{"formula": "SiC", "sg": "F-43m, cubic", "case": "cleavage along the (100) plane, cleavage between adjacent Si and C planes spaced 1.09 Å apart", "xc": "r²SCAN", "remark": "on a k-mesh that may miss the band edges", "computed band gap (at a rigid opening of 0.15 Å) [eV]": 1.45, "computed band gap (at a rigid opening of 0.3 Å) [eV]": 0.66, "computed band gap (at a rigid opening of 0.45 Å) [eV]": 0.00, "computed band gap (at a rigid opening of 0.54 Å) [eV]": 0.00, "computed band gap (at a rigid opening of 0.6 Å) [eV]": 0.00, "computed band gap (at a rigid opening of 0.8 Å) [eV]": 0.00}
{"formula": "InP", "sg": "F-43m, cubic", "case": "ordered alloy with Al substituting for 1 of 8 In atoms, In7AlP8 (F-43m), uncharged cell, stretched in the [111] direction with all other strains free to relax", "xc": "r²SCAN", "remark": "on a coarse k-mesh that may miss the band edges", "band gap (from the highest filled to the lowest empty level, so zero if the guest adds carriers, at r2SCAN's highest stress) [eV]": 0.00}
{"formula": "ZnO", "sg": "P6_3mc, hexagonal", "case": "wurtzite phase, sheared on the (0001) plane in the [1-100] direction under 4 GPa constant confining pressure, remaining stresses relaxed, stress and strain measured from the hydrostatically compressed state", "xc": "r²SCAN", "remark": "on a k-mesh that may miss the band edges", "computed band gap (at 0% shear strain) [eV]": 1.27, "computed band gap (at 1.4% shear strain) [eV]": 1.27, "computed band gap (at 3.5% shear strain) [eV]": 1.25, "computed band gap (at 7% shear strain) [eV]": 1.22, "computed band gap (at 10.5% shear strain) [eV]": 1.19, "computed band gap (at 14% shear strain) [eV]": 1.16}